First-principles data

SrCaMg4O6 in C2/m, +1% biaxial strain in the (001) plane
functional: MS2
calculated bandgap energy: 3.62 eV

Cu2AlBS4 in C2
functional: revTPSS
strong optical absorption onset E_onset at 10 μm⁻¹: 2.931 eV
reflectance (589 nm): 25.39 %
n(589 nm): 3.031
optical constant k at λ = 589 nm: 0.012
n(193 nm): 2.930
optical constant k at λ = 193 nm: 1.506